DFT results

gas-phase oxidative addition Ir(C2H4)Cp + HI → IrH(C2H4)CpI | CCSD(T)//ωB97X-D3(BJ) (remark: the same calculation in ωB97M-V missed its lab check on transition metals' reaction enthalpies) | ΔrH(298 K) -239.8 kJ mol⁻¹
the gas-phase abstraction Al(CH3)2Cl + SiCl3 → Al(CH3)2 + SiCl4 | PBE0-D3(BJ)//ωB97X-D3(BJ) | ΔrH(298 K) 56.6 kJ mol⁻¹
gas-phase reaction Ru(EtCp)Me(CO)2 + NH3 → RuMe(NH2)(CO)2 + EtCpH | CCSD(T)//PBE0-D3(BJ) (remark: not checked against measurements) | ΔH_rxn at 298 K 223.6 kJ mol⁻¹
gas-phase reaction Al(CH3CH(CH2)CH3)2(acac) → Al(CH3CH(CH2)CH3)(acac) + CH3CH(CH2)CH3, acac: acetylacetonate | ωB97M(2)//PBE0-D3(BJ) (remark: not checked against measurements) | ΔrH(298 K) 321.2 kJ mol⁻¹
gas-phase reaction AlH2(SMe) → AlH + MeSH | r²SCAN-D4//PBE0-D3(BJ) (remark: not checked against measurements) | ΔH_rxn at 298 K 246.5 kJ mol⁻¹
CoCl2 + BH3 → CoHCl + BH2Cl (gas-phase ligand exchange) | PW6B95-D3(BJ)//ωB97X-D3(BJ) (remark: not checked against measurements) | ΔrH(298 K) 55.6 kJ mol⁻¹
the gas-phase reaction MoOI4 → MoOI3 + I | optB88-vdW//PBE0-D3(BJ) (remark: not checked against measurements) | ΔrH(298 K) 105.7 kJ mol⁻¹
CuI + SiH3 → Cu + SiH3I abstraction channel in the gas phase | r²SCAN-D4//ωB97X-D3(BJ) (remark: the same calculation in ωB97M-V missed its lab check on transition metals' reaction enthalpies) | ΔrH(298 K) -26.2 kJ mol⁻¹
gas-phase reaction HfCl4 + Si(CH3)(OSiH3)3 → Hf(CH3)Cl3 + SiCl(OSiH3)3, second reactant: a molecular model of a methyl; surface modeled: a low-k organosilicate | PBE0-D3(BJ)//ωB97X-D3(BJ) (remark: not checked against measurements) | ΔrH(298 K) 95.0 kJ mol⁻¹
gas-phase reaction Al(hfac)I2 → Al(hfac)I + I, hfac: hexafluoroacetylacetonate | rev-vdW-DF2//PBE0-D3(BJ) (remark: not checked against measurements) | ΔrH(298 K) 273.3 kJ mol⁻¹
vapor-phase abstraction reaction of WCl5 with hydrogen atoms producing WCl4 and HCl | r²SCAN-D4//ωB97X-D3(BJ) (remark: the same calculation in ωB97M-V missed its lab check on transition metals' reaction enthalpies; strong spin-orbit coupling is left out) | ΔrH(298 K) -155.3 kJ mol⁻¹
gas-phase reaction Al(OEt)3 + H2O → Al(OH)(OEt)2 + EtOH | ωB97M(2)//PBE0-D3(BJ) (remark: not checked against measurements) | ΔH_rxn at 298 K -1.0 kJ mol⁻¹
gas-phase reaction AlCl3 + HF → AlFCl2 + HCl | r²SCAN-D4//PBE0-D3(BJ) | ΔH_rxn at 298 K -24.6 kJ mol⁻¹
gas-phase reaction Ta(NtBu)(NMe2)3 + HF → Ta(NtBu)F(NMe2)2 + HNMe2 | r²SCAN-D4//PBE0-D3(BJ) (remark: not checked against measurements) | ΔH_rxn at 298 K -95.0 kJ mol⁻¹
the gas-phase reaction Si(NEt2)4 → SiH(NEt2)3 + EtN=CHMe | ωB97M-V//PBE0-D3(BJ) (remark: not checked against measurements) | ΔH_rxn at 298 K 153.2 kJ mol⁻¹ | free energy change ΔG for the reaction at 298 K, 1 bar 81 kJ mol⁻¹ | free energy change ΔG for the reaction at 500 K, 1 bar 34 kJ mol⁻¹ | free energy change ΔG for the reaction at 700 K, 1 bar -11 kJ mol⁻¹
gas-phase reaction Al(CH3)BrCl → AlBr + CH3Cl | RPBE//PBE0-D3(BJ) (remark: not checked against measurements) | ΔrH(298 K) 258.6 kJ mol⁻¹
gas-phase reaction Al(CH3CH(CH2)CH3)2Cp → Al(CH3CH(CH2)CH3)Cp + CH3CH(CH2)CH3 | ωB97M-V//PBE0-D3(BJ) (remark: not checked against measurements) | ΔrH(298 K) 319.3 kJ mol⁻¹
gas-phase H2 activation by Pt(CH3)2(CO) through oxidative addition to yield PtH2(CH3)2(CO) | ωB97M-V//ωB97X-D3(BJ) (remark: this method missed its lab check on transition metals' reaction enthalpies; a species has a lower, rearranged form; strong spin-orbit coupling is left out; a species is a high-lying triplet, not what would really form) | ΔrH(298 K) 180.7 kJ mol⁻¹ | ΔGr at 1 bar and 100 °C 217.4 kJ mol⁻¹ | ΔGr at 1 bar and 200 °C 227.8 kJ mol⁻¹ | ΔGr at 1 bar and 300 °C 238.3 kJ mol⁻¹ | ΔGr at 1 bar and 400 °C 248.7 kJ mol⁻¹
gas-phase reaction HfI4 + cyclo[OSiH2OSiH2OSiH2] → Hf(OSiH2OSiH2OSiH2I)I3, second reactant: a molecular model of a siloxane ring of three Si; surface modeled: silica | r²SCAN-D4//ωB97X-D3(BJ) (remark: not checked against measurements; the new group bends back onto the metal, which a surface may not allow; the bond is only partly broken in the product) | ΔrH(298 K) -12.8 kJ mol⁻¹
gas-phase ligand exchange Ir(C2H4)2Cp + AlH3 → IrH(C2H4)2 + AlH2Cp | ωB97M-V//ωB97X-D3(BJ) (remark: not checked against measurements) | ΔrH(298 K) 110.3 kJ mol⁻¹ | ΔGr at 1 bar and 100 °C 91.9 kJ mol⁻¹ | ΔGr at 1 bar and 200 °C 86.9 kJ mol⁻¹ | ΔGr at 1 bar and 300 °C 81.9 kJ mol⁻¹ | ΔGr at 1 bar and 400 °C 76.9 kJ mol⁻¹
gas-phase reaction AlH2(MeCp) → AlH + MeCpH, MeCpH: 1-methylcyclopentadiene | r²SCAN-D4//PBE0-D3(BJ) (remark: not checked against measurements) | ΔrH(298 K) 231.2 kJ mol⁻¹
gas-phase reaction La(OEt)3 → La(OH)(OEt)2 + C2H4 | ωB97M(2)//PBE0-D3(BJ) (remark: not checked against measurements) | ΔH_rxn at 298 K 59.5 kJ mol⁻¹
gas-phase reaction SiH(CH3)3 + N2H4 → Si(CH3)3(NHNH2) + H2 | PBE0-D3(BJ)//ωB97X-D3(BJ) | ΔrH(298 K) -44.8 kJ mol⁻¹
the gas-phase reaction Si(NEtMe)4 + NH3 → Si(NH2)(NEtMe)3 + HNEtMe | r²SCAN-D4//PBE0-D3(BJ) (remark: not checked against measurements) | ΔH_rxn at 298 K 5.6 kJ mol⁻¹